Simulation summary

zinc-blende GaAs (F-43m), Ga on As's site next to interstitial Li, charge 0, Cs but nearly C3v symmetry, local vibrational mode: the 4th highest of 4, mostly of atoms other than the defect's Li
functional: r2SCAN meta-GGA
remark: a nearby empty level may soften the modes too much; may lie within the host's longitudinal optical band
harmonic frequency: 291 cm-1
harmonic vibrational wavenumber after ⁷Li → ⁶Li substitution of the defect Li atom: 292 cm-1

amorphous SiO2 with 4.1 OH per nm², band of the symmetric N-C stretch of CH3 bonded to N (one mode per cell) at the reacting site before the step O-H* + (O)2Hf(C5H5)(NMe2)* → (O)3Hf(C5H5)* + HNMe2 (earlier: HfCp(NMe2)3 binds at O-H and loses NMe2 as HNMe2, then the grafted group loses NMe2 as HNMe2 to another O-H), 1.5 nm² cell
functional: DFT (PBEsol)
remark: such values missed their lab check in r2SCAN+rVV10; one small patch, and a learned potential made the glass
harmonic vibrational frequency: 959 cm-1

alpha-Ge, N_Ge–C_Ge center, at the measured lattice, charge -3, C1 symmetry, local vibrational mode: the 3rd highest of 5, mainly a stretch of Ge-N
functional: r2SCAN meta-GGA
harmonic frequency: 534 cm-1
harmonic frequency calculated in the 64-atom host supercell with one k-point: 517 cm-1
localised-mode wavenumber in the harmonic approximation for ¹⁵N rather than ¹⁴N on the defect's N site: 525 cm-1
ω_harm (¹²C → ¹³C at the defect's C): 527 cm-1

amorphous InGaZnO4 with 6.9 OH/nm², band of the rock of CH3 bonded to N (the 3rd highest in wavenumber of 4 such; one mode per cell) at the reacting site before the step O-H* + O-SiMe2(NMe2)* → (O)2SiMe2* + HNMe2 (earlier: SiMe2(NMe2)2 binds at O-H and loses NMe2 as HNMe2), cell area 1.2 nm²
functional: DFT (PBEsol)
remark: such values missed their lab check in r2SCAN+rVV10; one small patch, and a learned potential made the glass
harmonic vibrational frequency: 1074 cm-1

Si0.5Ge0.5(100) dimer row with OH on Si and H on Ge in every dimer, alternating side to side, band of the antisymmetric Mo-O stretch of O bonded to Mo (one mode per cell) at the reacting site after the step O-H* + MoO2Cl2 → O-MoO2Cl* + HCl, cell area 1.2 nm²
functional: r2SCAN+rVV10
remark: one random arrangement of the alloy; the product may have lower forms
harmonic vibrational frequency: 959 cm-1
harmonic frequency ω of the deuterated analog (D for H): 958 cm-1

4H-SiC (P63mc), Sc_Si–B_Si center, 4H polytype, charge 0, C1 symmetry, local vibrational mode: the highest of 3, mainly a stretch of C-B
functional: RPBE at r2SCAN's lattice
remark: may lie within the host's longitudinal optical band
harmonic frequency: 972 cm-1

hexagonal GaN, Be_i–Ca_Ga center, charge +1, C1 but nearly Cs symmetry, further mode above the host's phonon bands: the highest of 2, largest on an N with 3 Ga and 1 Ca as neighbours
functional: r2SCAN meta-GGA
remark: further local modes may be missing
harmonic frequency: 766 cm-1

bare (110)-oriented Mo, loss peak (mostly the symmetric stretch of H bonded to Mo and Si; the lower in wavenumber of 2 such) in the infrared difference spectrum (after less before, reacting groups only, field normal to the surface, 20 cm-1 line width) of the step SiH2Cl* → SiH2* + Cl* (earlier: SiH2Cl2 dissociates at its bond to Cl), cell area 1.1 nm²
functional: r2SCAN+rVV10
remark: such values missed their lab check in r2SCAN+rVV10; the product may have lower forms
harmonic vibrational frequency: 1512 cm-1

hydroxylated m-HfO2(-111) with 2.3 terminal and 2.3 bridging OH groups per nm², band of the antisymmetric Hf-O stretch of O bonded to C and two Hf (mixed with the symmetric Hf-O stretch of OH bonded to two Hf; one mode per cell) at the reacting site after the step O-H* + Hf(OMe)4 → O-Hf(OMe)3* + MeOH, cell area 1.3 nm²
functional: rev-vdW-DF2
remark: such values missed their lab check in r2SCAN+rVV10; the product may have lower forms; less sure, as it couples to atoms that were held
harmonic vibrational frequency: 467 cm-1

bare (0001)-oriented Co, band of the C-N stretch of NH bonded to C and two Co (one mode per cell) at the reacting site after the step aniline → NHPh* + H* (aniline dissociates at a bond to H), cell area 0.8 nm²
functional: DFT (PBEsol)
remark: such values missed their lab check in r2SCAN+rVV10; the product may have lower forms
harmonic vibrational frequency: 1187 cm-1

H–Si(100)(2×1) with one Si–H bond per dimer atom, band of the Si-H stretch of SiH bonded to three Si (3 modes per cell) at the reacting site before the step Si-H* + Hf(NEt2)4 → Si-Hf(NEt2)3* + HNEt2, cell area 1.2 nm²
functional: rev-vdW-DF2
intensity-weighted mean harmonic frequency: 2081 cm-1

A-La2O3, H_i–Y_La center, charge +1, C1 symmetry, local vibrational mode: the highest of 3, mainly a stretch of O-H
functional: RPBE at r2SCAN's lattice
remark: rough, as the stretch pulls hard on its neighbours
harmonic frequency: 3290 cm-1

corundum (Al2O3), Y_Al–C_Al center, charge +2, C1 symmetry, local vibrational mode: the highest of 3
functional: r2SCAN meta-GGA
remark: its lab check passed, but had no case like this
harmonic frequency: 1432 cm-1
ω_harm (¹²C → ¹³C at the defect's C): 1390 cm-1

β-Si3N4(0001) with 6.0 NH2/nm² and 6.0 NH/nm², band of the scissor of NH2 bonded to Si (one mode per cell) at the reacting site after the step N-HfCl2(NH2)* + NH3 → N-HfCl(NH2)2* + HCl (earlier: HfCl4 binds at N-H and loses Cl as HCl, then NH3 replaces the grafted group's Cl with NH2, releasing HCl), cell area 1.5 nm²
functional: rev-vdW-DF2
remark: such values missed their lab check in r2SCAN+rVV10; the product may have lower forms
harmonic vibrational frequency: 1557 cm-1

rutile GeO2 (P42/mnm), H_i–V_O center, charge +1, C2v symmetry, local vibrational mode: the 3rd highest of 3
functional: PBEsol at r2SCAN's lattice
remark: the H fills the vacancy
harmonic frequency: 873 cm-1

AlN(10-10) passivated with one NH2 group on every outermost Al and one H atom on every outermost N, band of the Al-N stretch of NH2 bonded to Al and Hf (one mode per cell) at the reacting site before the step N-H* + N-Hf(NH2)3* → (N)2Hf(NH2)2* + NH3 (earlier: HfCl4 binds at N-H and loses Cl as HCl, then NH3 replaces the grafted group's Cl with NH2, releasing HCl (three times)), cell area 0.9 nm²
functional: rev-vdW-DF2
harmonic vibrational frequency: 659 cm-1